DFT results

Ba3B2Se6 [C2/m] by r²SCAN+rVV10 => minimum boron–selenium bond distance d$_{min}$ 1.94 angstrom, minimum barium–selenium bond distance d$_{min}$ 3.22 angstrom
lanthanum ytterbium oxide perovskite by DFT (r2SCAN) => minimum ytterbium–oxygen bond distance d$_{min}$ 2.20 angstrom, minimum lanthanum–oxygen bond distance d$_{min}$ 2.38 angstrom
Ca1 Ni2 Si2 [I4/mmm, no. 139] by DFT (r2SCAN) => minimum nickel–silicon bond distance d$_{min}$ 2.29 angstrom, minimum calcium–silicon bond distance d$_{min}$ 3.07 angstrom
Au7 Cu5 [C2/m, no. 12] by DFT (r2SCAN) => Cu–Cu nearest-neighbor distance 2.58 angstrom, minimum copper–gold bond distance d$_{min}$ 2.63 angstrom